Crystal  Symmetry  Theory  Magnetic moment per atom [Bohr magnetons per atom]
V2IrB2  Immm  r2SCAN  0.00
orthorhombic TlTe3  Cmcm  r2SCAN+rVV10  0.00